When an O atom (bonded to 1 In, 1 Ga and 1 Zn; 2.91 Å from the defect) at an O vacancy holding one H (charge -1; as H on metal; the missing O was bonded to 2 In and 1 Ga; nearest metals Ga at 1.6 Å, In at 2.1 Å, In at 2.7 Å, Ga at 3.5 Å and Ga at 3.6 Å) in amorphous InGaZnO4 (cooled at 270 K/ps) is calculated with r²SCAN (remark: not checked against measurements; a learned potential made the glass; it may ionize in a larger cell; metals trap two of the electrons, and in HSE06 such forms are almost never as stable as charge +1; without the cell's charged background, about 0.2 eV higher per unit of positive charge; with the core hole its sign may differ), the initial-state O 1s core-level binding energy shift relative to the O average in the defect-free film is 0.04 eV and the O 1s binding energy shift without final-state effects, relative to the same atom in the absence of the defect is -0.15 eV.